Computed values

With LAK, we obtain for La₄PdPS₂ (P2/m, monoclinic) a N(E) within ~0.4 eV of EF of 0.614 states/eV per atom.